DFT results

We ran r²SCAN on Cd2Au4Na [I4/mmm] and found that its rigidity modulus is 26 GPa and its elastic modulus (E) is 71 GPa.
When Ga2FeZr6 [P-62m] is calculated with r²SCAN, the rigidity modulus is 50 GPa and the elastic modulus (E) is 130 GPa.